Simulation summary

Within r²SCAN+U, NiZnF$_{5}$ in C2/c, no. 15 is found to have a density of 4.47 g/cm³ and an energy above competing phases of 31 meV/atom.
Zr2Pd2Au in I4/mmm was studied in DFT (r2SCAN), where its density equals 10.72 g/cm³, its energy above competing phases equals 41 meV/atom, its cohesive energy equals 5.31 eV/atom and its states at Fermi level equals 0.66 per eV per atom.
Within DFT (r2SCAN), Lu$_{2}$Ba$_{2}$O$_{5}$ in Ima2, no. 46 is found to have a density of 7.25 g/cm³, an energy above competing phases of 39 meV/atom and a cohesive energy of 6.32 eV/atom.
In experiments on Fe23B6 (Fm-3m), the density is 7.38 g/cm³ (cubic). Within DFT (r2SCAN), Cr23C6-type Fe$_{23}$B$_{6}$ in Fm$\bar{3}$m, no. 225 is found to have a density of 7.44 g/cm³, an energy above competing phases of 33 meV/atom, a cohesive energy of 5.10 eV/atom and a states at Fermi level of 0.51 per eV per atom.
Within DFT (r2SCAN), Pd$_{6}$TaHf in P6$_{3}$/mmc, no. 194 is found to have a density of 13.39 g/cm³, an energy above competing phases of 28 meV/atom, a cohesive energy of 5.52 eV/atom and a states at Fermi level of 0.30 per eV per atom.
GaZrCu$_{2}$ in P6$_{3}$/mmc, no. 194 was studied in DFT (r2SCAN), where its density equals 7.91 g/cm³, its energy above competing phases equals 21 meV/atom, its cohesive energy equals 4.45 eV/atom and its states at Fermi level equals 0.42 per eV per atom.
Within r²SCAN+rVV10, half-Heusler SnPtTi in F$\bar{4}$3m, no. 216 is found to have a density of 10.23 g/cm³, an energy above competing phases of -244 meV/atom and a cohesive energy of 5.77 eV/atom.
Within DFT (r2SCAN), Ru$_{2}$SrGe$_{2}$ in I4/mmm, no. 139 is found to have a density of 7.50 g/cm³, an energy above competing phases of -101 meV/atom, a cohesive energy of 4.98 eV/atom and a states at Fermi level of 0.36 per eV per atom.
La3Au3Sb4 in I-43d was studied in r²SCAN+rVV10, where its density equals 9.47 g/cm³, its energy above competing phases equals -71 meV/atom and its cohesive energy equals 4.62 eV/atom.
KAsTeO$_{6}$ in P$\bar{3}$1c, no. 163 (spin-restricted) was studied in DFT (r2SCAN), where its density equals 4.27 g/cm³ and its cohesive energy equals 3.96 eV/atom.
Within r²SCAN+U, MoFe$_{2}$Sr$_{3}$O$_{9}$ in C2/m, no. 12 is found to have a density of 5.56 g/cm³ and an energy above competing phases of 1 meV/atom.
ZnHf$_{5}$Sb$_{2}$ in I4/mcm, no. 140 was studied in DFT (r2SCAN), where its density equals 12.12 g/cm³, its energy above competing phases equals -2 meV/atom, its cohesive energy equals 5.30 eV/atom and its states at Fermi level equals 0.53 per eV per atom.
Within vdW-DF-cx, Cu$_{3}$Th in Cmcm, no. 63 is found to have a density of 10.49 g/cm³, an energy above competing phases of 6 meV/atom and a states at Fermi level of 0.62 per eV per atom.
NiNaIO$_{6}$ in P312, no. 149 was studied in r²SCAN+U+rVV10, where its density equals 4.73 g/cm³ and its energy above competing phases equals 22 meV/atom.
Within DFT (r2SCAN), RuK$_{4}$O$_{5}$ in C2, no. 5 is found to have a density of 3.12 g/cm³, an energy above competing phases of 25 meV/atom and a cohesive energy of 3.87 eV/atom.
Within DFT (r2SCAN), Ni$_{3}$Np$_{2}$Si$_{5}$ in Ibam, no. 72 is found to have a density of 8.63 g/cm³, an energy above competing phases of -22 meV/atom, a cohesive energy of 5.33 eV/atom and a states at Fermi level of 0.28 per eV per atom.